Simulation summary

gas-phase reaction GeH3(OiPr) → GeH2(OiPr) + H; PBE0-D3(BJ); R(Ge-H_LG) in the reactant, LG = leaving group: 1.533 Å; total WMBO to the leaving ligand: 0.93; relaxed stretching force constant of the bond being broken: 263 N/m; Bader charge of the leaving ligand in the reactant: -0.35 e; electronic dissociation energy to frozen fragments: 355 kJ/mol
gas-phase reaction GeH3(OEt) → GeH2(OEt) + H; PBE0-D3(BJ); R(Ge-H_LG) in the reactant, LG = leaving group: 1.533 Å; total WMBO to the leaving ligand: 0.93; relaxed stretching force constant of the bond being broken: 263 N/m; Bader charge of the leaving ligand in the reactant: -0.35 e; electronic dissociation energy to frozen fragments: 353 kJ/mol